{"formula": "C40 TaSi2", "sg": "P6222, no. 180", "observed": "formation enthalpy = -0.4122 eV/atom (298 K)", "xc": "PBEsol", "remark": "doubtful: it includes the strain energy of another functional's geometry", "energy of formation [eV per atom]": -0.57}
{"formula": "2H-SiC", "observed": "SiC (cubic, beta, F-43m): formation enthalpy = -65.3 kJ/mol (298.15 K)", "xc": "r2SCAN+rVV10", "remark": "doubtful: it includes the strain energy of another functional's geometry", "energy of formation [eV per atom]": -0.36}
{"formula": "cubic manganese germanide Mn3Ge", "sg": "Pm-3m, no. 221", "xc": "PBEsol", "energy of formation [eV per atom]": -0.07}
{"formula": "monoclinic hafnium vanadium sulfide HfVS4", "sg": "P2/m, no. 10", "xc": "PBEsol", "remark": "doubtful: it includes the strain energy of another functional's geometry", "energy of formation [eV per atom]": -1.22}
{"formula": "monoclinic TiTaNbAl9 intermetallic", "sg": "Cm, no. 8", "xc": "PET-OMAD-S (machine-learned potential)", "energy of formation [eV per atom]": -0.38}
{"formula": "LuThAl6", "sg": "P-6m2", "xc": "PBEsol", "energy of formation [eV per atom]": -0.38}
{"formula": "monoclinic Ge3Sn2SiN8", "sg": "Pm, no. 6", "xc": "rev-vdW-DF2", "energy of formation [eV per atom]": -0.01}
{"formula": "monoclinic platinum palladium nickel silicide PtPd2NiSi4", "sg": "Pm, no. 6", "xc": "r2SCAN+rVV10", "remark": "doubtful: it includes the strain energy of another functional's geometry", "energy of formation [eV per atom]": -0.55}
{"formula": "ZrSe3", "sg": "P21/m", "xc": "r2SCAN+rVV10", "remark": "doubtful: it includes the strain energy of another functional's geometry", "energy of formation [eV per atom]": -1.24}
{"formula": "trigonal BaCaMg8Y2 intermetallic", "sg": "P3m1, no. 156", "xc": "r2SCAN", "remark": "doubtful: it includes the strain energy of another functional's geometry", "energy of formation [eV per atom]": -0.07}
{"formula": "ilmenite-type ZnSnO3", "xc": "LDA", "remark": "doubtful: it includes the strain energy of another functional's geometry", "energy of formation [eV per atom]": -1.83}
{"formula": "tetragonal titanium aluminum iodide Ti5AlI2", "sg": "I4/mmm, no. 139", "case": "isolated sheet, 1L nanosheet", "xc": "LDA", "remark": "doubtful: it includes the strain energy of another functional's geometry", "energy of formation [eV per atom]": -0.49}
{"formula": "LuScOs4", "sg": "P63mc", "xc": "r2SCAN", "energy of formation [eV per atom]": -0.44}
{"formula": "tetragonal Na3Sn intermetallic", "sg": "I4/mmm, no. 139", "xc": "PBEsol", "energy of formation [eV per atom]": -0.15}
{"formula": "cubic ordered Sc0.75Ga0.25N", "sg": "Pm-3m, no. 221", "xc": "LDA", "remark": "doubtful: it includes the strain energy of another functional's geometry", "energy of formation [eV per atom]": -1.81}
{"formula": "ordered HfSe1.5S0.5", "case": "isolated sheet", "xc": "optB88-vdW", "remark": "doubtful: it includes the strain energy of another functional's geometry", "energy of formation [eV per atom]": -1.45}
{"formula": "MgZn3", "sg": "P63/mmc", "xc": "PET-OMAD-S (machine-learned potential)", "energy of formation [eV per atom]": -0.07}
{"formula": "monoclinic ordered Zr0.5Ti0.5O2", "sg": "C2/m, no. 12", "observed": "ZrTiO4 (Pbcn): formation enthalpy = -2024.1 kJ/mol (298 K)", "xc": "PBE", "remark": "doubtful: it includes the strain energy of another functional's geometry", "energy of formation [eV per atom]": -3.20}
{"formula": "orthorhombic chromium tantalum selenide CrTaSe4", "sg": "Pmn21, no. 31", "xc": "PET-OMat-S (machine-learned potential)", "remark": "doubtful: it includes the strain energy of another functional's geometry", "energy of formation [eV per atom]": -0.64}
{"formula": "tetragonal molybdenum gallium arsenide MoGaAs", "sg": "I4mm, no. 107", "xc": "r2SCAN", "remark": "doubtful: it includes the strain energy of another functional's geometry", "energy of formation [eV per atom]": -0.19}
{"formula": "Bi2Sb2Se3Te3", "sg": "C2/m", "xc": "PBEsol+D3", "remark": "doubtful: it includes the strain energy of another functional's geometry", "energy of formation [eV per atom]": -0.26}
{"formula": "rhombohedral La2AlPt3 intermetallic", "sg": "R-3m, no. 166", "xc": "PET-OMat-S (machine-learned potential)", "energy of formation [eV per atom]": -1.07}
{"formula": "cubic Y3ScPt4Bi4 intermetallic", "sg": "P-43m, no. 215", "xc": "PET-OMat-S (machine-learned potential)", "energy of formation [eV per atom]": -0.98}
{"formula": "monoclinic InGaAlSb2As", "sg": "Pm, no. 6", "xc": "r2SCAN", "energy of formation [eV per atom]": -0.28}
{"formula": "tetragonal silver tungsten oxide Ag4WO4", "sg": "I4/mmm, no. 139", "xc": "r2SCAN", "energy of formation [eV per atom]": -0.80}
{"formula": "tetradymite-type Sb2SeTe2", "sg": "R-3m, no. 166", "case": "isolated sheet, 1L nanosheet", "xc": "PET-MAD-S 1.6+D3(BJ) (machine-learned potential)", "energy of formation [eV per atom]": -0.15}
{"formula": "tetragonal potassium magnesium chloride K2MgCl4", "sg": "I4/mmm, no. 139", "xc": "SevenNet-0 (machine-learned potential)", "energy of formation [eV per atom]": -2.01}
{"formula": "monoclinic vanadium tin sulfide VSn4S10", "sg": "C2/m, no. 12", "xc": "r2SCAN", "remark": "doubtful: it includes the strain energy of another functional's geometry", "energy of formation [eV per atom]": -0.57}
{"formula": "cubic calcium chloride CaCl2", "sg": "Fm-3m, no. 225", "observed": "CaCl2 (Pnnm): formation enthalpy = -190.6 kcal/mol, or -2.755 eV/atom (291 K)", "xc": "PBE", "energy of formation [eV per atom]": -2.40}
{"formula": "W2MoS6", "sg": "Cm", "case": "sheet, 1 layer", "xc": "PBE+D3(BJ)", "energy of formation [eV per atom]": -0.88}
{"formula": "ZrSn3Se8", "sg": "P-3m1", "xc": "LDA", "remark": "doubtful: it includes the strain energy of another functional's geometry", "energy of formation [eV per atom]": -0.54}
{"formula": "eta-AuSn4", "sg": "Ccce", "observed": "AuSn4 (phase not stated): formation enthalpy = -9.25 kcal/mol (298.15 K)", "xc": "PET-OMat-S (machine-learned potential)", "energy of formation [eV per atom]": -0.09}